{"compound": "Ba1 Mg1 O1 Po1", "space_group": "P63mc", "system": "biaxial ε_∥ = +3%, (0001) plane", "method": "PBEsol+D3(BJ)-ATM+SOC", "strain energy E_s [meV atom⁻¹]": 12.55, "⟨σ_∥⟩ (tension positive) [GPa]": 2.434}
{"compound": "ordered Mo0.25W0.75", "space_group": "Immm", "system": "biaxial ε_∥ = +1%, (010) plane", "method": "PET-OMat-S (machine-learned potential)", "strain energy E_s [meV atom⁻¹]": 4.655, "⟨σ_∥⟩ (tension positive) [GPa]": 4.621}
{"compound": "FeB", "space_group": "Cmcm", "system": "+1.2% biaxial strain in the (001) plane", "method": "MACE-MPA-0 (machine-learned potential)", "strain energy E_s [meV atom⁻¹]": 2.403, "⟨σ_∥⟩ (tension positive) [GPa]": 4.145}
{"compound": "LaNiSb2", "space_group": "P4/nmm", "system": "-0.5% biaxial strain in the (110) plane", "method": "SevenNet-0 (machine-learned potential)", "strain energy E_s [meV atom⁻¹]": 0.385, "⟨σ_∥⟩ (tension positive) [GPa]": -0.502}